Crystal, Symmetry, Functional, Debye temperature from elastic constants [K]
orthorhombic As2Ga6P3Sb, #25, PET-MAD-S 1.6 (machine-learned potential), 346.4
tetragonal Al2GaZr, #123, PBEsol, 427.2
tetragonal NiRhTi2, #123, PBEsol, 356.1
tetragonal AlCo5In2, #139, MACE-MPA-0 (machine-learned potential), 396.0
tetragonal AlFe2Si, #123, HSE06, 742.9
Mg2Y2LuIn, P-3m1, MACE-MPA-0 (machine-learned potential), 251.2
ScInCO, P63mc, PBEsol, 498.9
tetragonal Al2CO, #115, PBEsol, 812.6
monoclinic AlO7ScSi2, #5, PBEsol, 721.9
orthorhombic Ag2GePbSr, #44, PBEsol, 207.0
monoclinic KLaO6Sn2, #12, PBEsol, 333.7
rhombohedral CdSeTe3Zn3, #160, PBEsol, 213.5
orthorhombic NiSi3VZr, #38, PBEsol, 480.7
hexagonal BeBiLi, #186, PBEsol, 300.8
CdHg2ZnS4, Amm2, MACE-MPA-0 (machine-learned potential), 200.0
rhombohedral S7TeZr4, #160, HSE06, 297.8
tetragonal AlIr2Ti, #139, HSE06, 445.4
NbAgIn2, P4/mmm, PBEsol, 301.1
rhombohedral IrRbSe2, #160, PBEsol, 240.3
orthorhombic CuSSb, #31, r²SCAN, 234.8
tetragonal Ag2S4TiZn, #82, PBEsol, 215.4
trigonal AlCTaZr, #164, PET-MAD-S 1.6 (machine-learned potential), 468.7
SrV2O6, C2/m, HSE06, 345.5
tetragonal Br2Cd2Cl4CsK, #139, B3LYP, 194.6
rhombohedral LaNiPtSn, #160, PBEsol, 217.9
monoclinic Ca2HfSb4Ta, #10, HSEsol, 253.2
orthorhombic AlBi2Ga5P4, #25, PBEsol, 299.3
Ti3WAl4, C2, PBEsol, 382.6
rhombohedral CaClNSr, #160, PET-MAD-S 1.6 (machine-learned potential), 395.5
NaLiZn2I6, Cm, PBEsol, 124.4
Cs6B2AsP3, P1, PBEsol, 134.1
CdZn4Se4Te, Imm2, PBEsol, 238.2